{"compound": "4H-silicon", "method": "DFT-r2SCAN", "Debye temperature ΘD from the average sound velocity [K]": 659.3, "experiment": "Si (phase not stated): Debye temperature 647 K (elastic-limit (low-temperature) value, semiconducting phase)"}
{"compound": "bct carbon", "space_group": "I4/mmm", "method": "DFT-r2SCAN", "Debye temperature ΘD from the average sound velocity [K]": 2070, "experiment": "C (diamond, Fd-3m): Debye temperature 1860 K"}